Simulation summary

the aqueous cleavage of the Si-O bond of Si(CH2SiH3)(OH)2-OSiH3 (a cluster model of a low-k film or a silane's monolayer) by HF, 3 further explicit waters, etchant at 1 mol/L, an alternative to the lowest path found, associative path / ωB97M-V/C-PCM//B3LYP-D4 (remark: this method missed its lab check) / Δ‡G at 25 °C (greatest increase from the reactants or any preceding local minimum): 76.8 kJ/mol
aqueous cleavage of the Si-O bond of SiF2-O in the ring SiF2O(SiH2O) (a cluster model of strained SiO2) by water, 3 further explicit waters, in pure water, an alternative to the lowest path found, associative path / ωB97M-V/C-PCM//B3LYP-D4 (remark: this method missed its lab check; rough, as a constrained structure stands in for a saddle) / Δ‡G at 25 °C (greatest increase from the reactants or any preceding local minimum): 31.7 kJ/mol
water-induced silicon–nitrogen bond rupture in a cluster model of polysilazane or hydrogen-rich nitride, SiH(NH2)2-NHSiH3, in aqueous media, 3 further explicit waters, in pure water, associative path / r²SCAN-D4/SMD//B3LYP-D4 (remark: this method missed its lab check; ωB97M-V's Si-N barriers are far below those from measured etch rates) / Δ‡G at 25 °C (greatest increase from the reactants or any preceding local minimum): 62.4 kJ/mol / log10 of the Eyring rate constant per bond (s⁻¹) in pure water at 25 °C: 1.9
Ge-Ge bond cleavage in GeH(GeH3)(OH)-GeH3 (a cluster model of germanium) by HF2⁻ in aqueous solution, 3 further explicit waters, etchant at 1 mol/L, an alternative to the lowest path found, associative path / PBE0-D3(BJ)/SMD//B3LYP-D4 (remark: this method missed its lab check; rough, as a constrained structure stands in for a saddle; ωB97M-V's barriers for Ge and SiGe are far above those from measured etch rates) / Δ‡G at 25 °C (greatest increase from the reactants or any preceding local minimum): 126.7 kJ/mol
aqueous cleavage of the Si-O bond of Si(OH)2(O⁻)-OSiH3 (a cluster model of SiO2 in an alkali) by acid hydrolysis with H3O⁺, 3 further explicit waters, etchant at 1 mol/L, associative path / PBE0-D3(BJ)/SMD//B3LYP-D4 (remark: this method missed its lab check) / Δ‡G at 25 °C (greatest increase from the reactants or any preceding local minimum): 73.2 kJ/mol / per-bond log10 TST rate (rate in s⁻¹) for 1 M etchant at T = 25 °C: 0.0
aqueous Si-N bond scission in Si(NH2)3-NHSiH3 (a cluster representing silicon nitride) by HF in the presence of H3O⁺, 3 further explicit waters, etchant at 1 mol/L, its parts already together, an alternative to the lowest path found, associative path / r²SCAN-D4/SMD//B3LYP-D4 (remark: this method missed its lab check; ωB97M-V's Si-N barriers are far below those from measured etch rates) / Δ‡G at 25 °C (greatest increase from the reactants or any preceding local minimum): 59.6 kJ/mol
the aqueous cleavage of the Mo-O bond of MoO2(OH)-OMoO2OH (a cluster model of MoO3) by Cl⁻, 3 further explicit waters, etchant at 1 mol/L, a path on which the metal first binds the new group / r²SCAN-D4/SMD//B3LYP-D4 (remark: this method missed its lab check; the metal has fewer neighbors than in many solids, so may react far more easily than its film; the metal may hold too few waters; ωB97M-V's barriers on metals are below measured ones; forms with a further bridge, which can be much lower, were left out) / Δ‡G at 25 °C (greatest increase from the reactants or any preceding local minimum): 34.2 kJ/mol / per-bond log10 TST rate (rate in s⁻¹) for 1 M etchant at T = 25 °C: 6.8
cleavage of the Sn–O bond by HF in water for the Sn(OH)2F-OSn(OH)3 cluster model of SnO2, 3 further explicit waters, etchant at 1 mol/L, a path on which the metal first binds the new group / ωB97M-V/C-PCM//B3LYP-D4 (remark: this method missed its lab check; rough, as its top isn't a saddle; the metal has fewer neighbors than in many solids, so may react far more easily than its film; the metal may hold too few waters; ωB97M-V's barriers on metals are below measured ones; forms with a further bridge, which can be much lower, were left out) / Δ‡G at 25 °C (greatest increase from the reactants or any preceding local minimum): 71.0 kJ/mol / per-bond log10 TST rate (rate in s⁻¹) for 1 M etchant at T = 25 °C: 0.3
Si–Si bond cleavage by water in the presence of aqueous ethylenediamine in the Si model cluster Si(OH)3-SiH3, 3 further explicit waters, etchant at 1 mol/L, associative path / r²SCAN-D4/SMD//B3LYP-D4 (remark: this method missed its lab check) / Δ‡G at 25 °C (greatest increase from the reactants or any preceding local minimum): 50.4 kJ/mol / per-bond log10 TST rate (rate in s⁻¹) for 1 M etchant at T = 25 °C: 4.0
the aqueous cleavage of the Ge-S bond of Ge(OH)3-SGeH3 (a cluster model of sulfur-passivated germanium) by H3PO4, 3 further explicit waters, etchant at 1 mol/L, associative path / LC-ωPBE-D3(BJ)/SMD//B3LYP-D4 (remark: this method missed its lab check) / Δ‡G at 25 °C (greatest increase from the reactants or any preceding local minimum): 82.3 kJ/mol / per-bond log10 TST rate (rate in s⁻¹) for 1 M etchant at T = 25 °C: -1.6
cleavage of the In–O bond by HCl in water for the In(OH)2(H2O)-OIn(OH)2(H2O) cluster model of In2O3, 3 further explicit waters, etchant at 1 mol/L, its parts already together, a path on which the metal first binds the new group / ωB97M-V/SMD//B3LYP-D4 (remark: this method missed its lab check; the metal has fewer neighbors than in many solids, so may react far more easily than its film; the metal may hold too few waters; ωB97M-V's barriers on metals are below measured ones; forms with a further bridge, which can be much lower, were left out) / Δ‡G at 25 °C (greatest increase from the reactants or any preceding local minimum): 36.5 kJ/mol / per-bond log10 TST rate (rate in s⁻¹) for 1 M preassociated etchant at T = 25 °C: 6.4
aqueous-phase Si-N cleavage by HF + AcOH in Si(NHSiH3)2(OH)-NHSiH3 (SiN cluster model), 3 further explicit waters, etchant at 1 mol/L, its parts already together, associative path / ωB97M-V/SMD//B3LYP-D4 (remark: this method missed its lab check; ωB97M-V's Si-N barriers are far below those from measured etch rates) / Δ‡G at 25 °C (greatest increase from the reactants or any preceding local minimum): 32.2 kJ/mol / per-bond log10 TST rate (rate in s⁻¹) for 1 M preassociated etchant at T = 25 °C: 7.1
aqueous cleavage of the Si-N bond of Si(OH)3-NHSiH3 (a cluster model of silicon nitride) by H2O2 (keeping its O-O bond), 3 further explicit waters, etchant at 1 mol/L, associative path / LC-ωPBE-D3(BJ)/SMD//B3LYP-D4 (remark: this method missed its lab check; ωB97M-V's Si-N barriers are far below those from measured etch rates) / Δ‡G at 25 °C (greatest increase from the reactants or any preceding local minimum): 89.3 kJ/mol / per-bond log10 TST rate (rate in s⁻¹) for 1 M etchant at T = 25 °C: -2.8
the aqueous cleavage of the Si-Si bond of SiH(SiH3)(OH)-SiH3 (a cluster model of silicon) by H3PO4, 3 further explicit waters, etchant at 1 mol/L, an alternative to the lowest path found, direct path with no adduct / PBE0-D3(BJ)/SMD//B3LYP-D4 (remark: this method missed its lab check) / Δ‡G at 25 °C (greatest increase from the reactants or any preceding local minimum): 107.9 kJ/mol
Ge-Ge bond cleavage in GeH2(OH)-GeH3 (a cluster model of germanium) by HF2⁻ in aqueous solution, 3 further explicit waters, etchant at 1 mol/L, direct path with no adduct / ωB97M-V/C-PCM//B3LYP-D4 (remark: this method missed its lab check; the vibrations don't confirm a saddle; ωB97M-V's barriers for Ge and SiGe are far above those from measured etch rates) / Δ‡G at 25 °C (greatest increase from the reactants or any preceding local minimum): 123.4 kJ/mol / per-bond log10 TST rate (rate in s⁻¹) for 1 M etchant at T = 25 °C: -8.8
the aqueous cleavage of the Si-F bond of SiF3-F by NH3, 3 further explicit waters, etchant at 1 mol/L, an alternative to the lowest path found, associative path / r²SCAN-D4/SMD//B3LYP-D4 (remark: this method missed its lab check; rough, as a constrained structure stands in for a saddle) / Δ‡G at 25 °C (greatest increase from the reactants or any preceding local minimum): 73.8 kJ/mol
the aqueous cleavage of the Si-N bond of Si(NHSiH3)2(NH2)-NHSiH3 (a cluster model of silicon nitride) by HF, 3 further explicit waters, etchant at 1 mol/L, an alternative to the lowest path found, associative path / PBE0-D3(BJ)/SMD//B3LYP-D4 (remark: this method missed its lab check; ωB97M-V's Si-N barriers are far below those from measured etch rates) / Δ‡G at 25 °C (greatest increase from the reactants or any preceding local minimum): 64.9 kJ/mol
aqueous cleavage of the Si-O bond of SiF2-O in the ring SiF2O(SiH2O)4 (a cluster model of SiO2) by water, 3 further explicit waters, in pure water, an alternative to the lowest path found, associative path / r²SCAN-D4/SMD//B3LYP-D4 (remark: this method missed its lab check) / Δ‡G at 25 °C (greatest increase from the reactants or any preceding local minimum): 33.9 kJ/mol
the aqueous cleavage of the Si-Si bond of Si(OH)3-SiH3 (a cluster model of silicon) by HF2⁻, 6 further explicit waters, etchant at 1 mol/L, associative path / ωB97M-V/C-PCM//B3LYP-D4 (remark: this method missed its lab check) / Δ‡G at 25 °C (greatest increase from the reactants or any preceding local minimum): 65.2 kJ/mol / per-bond log10 TST rate (rate in s⁻¹) for 1 M etchant at T = 25 °C: 1.4
aqueous-phase reaction of H2O with GeH(GeH3)F-GeH3 (Ge cluster model) that breaks the Ge-Ge bond, 3 further explicit waters, in pure water, associative path / ωB97M-V/SMD//B3LYP-D4 (remark: this method missed its lab check; ωB97M-V's barriers for Ge and SiGe are far above those from measured etch rates) / Δ‡G at 25 °C (greatest increase from the reactants or any preceding local minimum): 142.4 kJ/mol / log10 of the Eyring rate constant per bond (s⁻¹) in pure water at 25 °C: -12.2
reaction Si(SiH3)F2-SiH3 + NH3 (Si-Si cleavage, aqueous, Si cluster model), 3 further explicit waters, etchant at 1 mol/L, associative path / PBE0-D3(BJ)/SMD//B3LYP-D4 (remark: this method missed its lab check) / Gibbs energy of activation at 25 °C taken as the largest increase from the reactants or any preceding minimum on or off the reaction path: 106.4 kJ/mol / per-bond log10 TST rate (rate in s⁻¹) for 1 M etchant at T = 25 °C: -5.8
aqueous Si–N bond cleavage in Si(NH2)2F-NHSiH3 (Si3N4 cluster model) by H2O with the assistance of H3PO4, 3 further explicit waters, etchant at 1 mol/L, associative path / ωB97M-V/C-PCM//B3LYP-D4 (remark: this method missed its lab check; probably overstates the barrier, as another protonated group would leave first; ωB97M-V's Si-N barriers are far below those from measured etch rates) / Gibbs energy of activation at 25 °C taken as the largest increase from the reactants or any preceding minimum on or off the reaction path: 91.2 kJ/mol / per-bond log10 TST rate (rate in s⁻¹) for 1 M etchant at T = 25 °C: -3.2
aqueous cleavage of the Si-O bond of Si(OH)2-O in the ring Si(OH)2O(SiH2O) (a cluster model of strained SiO2) by F⁻, 3 further explicit waters, etchant at 1 mol/L, associative path / LC-ωPBE-D3(BJ)/SMD//B3LYP-D4 (remark: this method missed its lab check) / Δ‡G at 25 °C (greatest increase from the reactants or any preceding local minimum): 31.3 kJ/mol / per-bond log10 TST rate (rate in s⁻¹) for 1 M etchant at T = 25 °C: 7.3
the aqueous cleavage of the Si-H bond of SiH(GeH3)2-H (a cluster model of SiGe) by OH⁻, 3 further explicit waters, etchant at 1 mol/L, associative path / DLPNO-CCSD(T)/CBS//B3LYP-D4 plus ωB97M-V/SMD solvation (remark: this method missed its lab check) / Δ‡G at 25 °C (greatest increase from the reactants or any preceding local minimum): 80.7 kJ/mol / per-bond log10 TST rate (rate in s⁻¹) for 1 M etchant at T = 25 °C: -1.3
Ge-Si bond breaking by H2O in the water-solvated GeH(GeH3)2-SiH3 cluster model of SiGe, 3 further explicit waters, in pure water, direct path with no adduct / ωB97M-V/C-PCM//B3LYP-D4 (remark: this method missed its lab check; ωB97M-V's barriers for Ge and SiGe are far above those from measured etch rates) / Δ‡G at 25 °C (greatest increase from the reactants or any preceding local minimum): 218.9 kJ/mol / log10 of the Eyring rate constant per bond (s⁻¹) in pure water at 25 °C: -25.6
aqueous cleavage of the Si-F bond of Si(OSiH3)3-F (a cluster model of fluorinated SiO2) by water (helped by NH4⁺), 3 further explicit waters, etchant at 1 mol/L, an alternative to the lowest path found, associative path / ωB97M-V/C-PCM//B3LYP-D4 (remark: this method missed its lab check) / Δ‡G at 25 °C (greatest increase from the reactants or any preceding local minimum): 101.7 kJ/mol
the aqueous cleavage of the Ge-H bond of Ge(SiH3)(OH)2-H (a cluster model of SiGe) by HF, 3 further explicit waters, etchant at 1 mol/L, direct path with no adduct / r²SCAN-D4/SMD//B3LYP-D4 (remark: this method missed its lab check; a lower path may exist; ωB97M-V's barriers for Ge and SiGe are far above those from measured etch rates) / Δ‡G at 25 °C (greatest increase from the reactants or any preceding local minimum): 88.5 kJ/mol / per-bond log10 TST rate (rate in s⁻¹) for 1 M etchant at T = 25 °C: -2.7
the aqueous cleavage of the Ge-Si bond of Ge(SiH3)(OH)2-SiH3 (a cluster model of SiGe) by H3PO4, 3 further explicit waters, etchant at 1 mol/L, direct path with no adduct / r²SCAN-D4/SMD//B3LYP-D4 (remark: this method missed its lab check; ωB97M-V's barriers for Ge and SiGe are far above those from measured etch rates) / Δ‡G at 25 °C (greatest increase from the reactants or any preceding local minimum): 146.5 kJ/mol / per-bond log10 TST rate (rate in s⁻¹) for 1 M etchant at T = 25 °C: -12.9
reaction of aqueous HF with GeH(SiH3)(OH)-H (a cluster model of SiGe) that breaks the Ge-H bond, 3 further explicit waters, etchant at 1 mol/L, an alternative to the lowest path found, direct path with no adduct / LC-ωPBE-D3(BJ)/SMD//B3LYP-D4 (remark: this method missed its lab check; ωB97M-V's barriers for Ge and SiGe are far above those from measured etch rates) / Δ‡G at 25 °C (greatest increase from the reactants or any preceding local minimum): 134.1 kJ/mol
aqueous cleavage of the Si-H bond of Si(SiH3)(NH2)(OH)-H (a cluster model of silicon with nitrogen) by F⁻, 3 further explicit waters, etchant at 1 mol/L, associative path / ωB97M-V/C-PCM//B3LYP-D4 (remark: this method missed its lab check) / Δ‡G at 25 °C (greatest increase from the reactants or any preceding local minimum): 67.2 kJ/mol / per-bond log10 TST rate (rate in s⁻¹) for 1 M etchant at T = 25 °C: 1.0
Al-N cleavage by HF2⁻(aq) in a model of AlN in alkali (cluster: [Al(OH)3-NH2]⁻), 3 further explicit waters, etchant at 1 mol/L, a path on which the metal first binds the new group / LC-ωPBE-D3(BJ)/SMD//B3LYP-D4 (remark: this method missed its lab check; continuum solvation is poor at so high a charge; the metal has fewer neighbors than in many solids, so may react far more easily than its film; the metal may hold too few waters; ωB97M-V's barriers on metals are below measured ones) / Δ‡G at 25 °C (greatest increase from the reactants or any preceding local minimum): 15.3 kJ/mol / per-bond log10 TST rate (rate in s⁻¹) for 1 M etchant at T = 25 °C: 10.1
cleavage of the Si–N bond by HF in water for the Si(NH2)3-N(CH3)SiH3 cluster model of SiCN, 3 further explicit waters, etchant at 1 mol/L, associative path / r²SCAN-D4/SMD//B3LYP-D4 (remark: this method missed its lab check; probably overstates the barrier, as another protonated group would leave first; ωB97M-V's Si-N barriers are far below those from measured etch rates) / Δ‡G at 25 °C (greatest increase from the reactants or any preceding local minimum): 40.4 kJ/mol / per-bond log10 TST rate (rate in s⁻¹) for 1 M etchant at T = 25 °C: 5.7